Simulation summary

DFT-r2SCAN predicts that TiSi2 (Fddd, No. 70) (C54 crystal, b axis shortest and c longest, [01-1](011) shear loading, all stresses but the applied shear relaxed) (remark: past the first instability in r2SCAN) has an interatomic distance of the most elongated Ti-Si neighbor pair at 21% applied shear strain of 3.032 Å, an interatomic distance of the most elongated Ti-Si neighbor pair at 24.5% applied shear strain of 3.094 Å, an interatomic distance of the most elongated Ti-Si neighbor pair at 28% applied shear strain of 3.161 Å and an interatomic distance of the most elongated Ti-Si neighbor pair at 31.5% applied shear strain of 3.232 Å.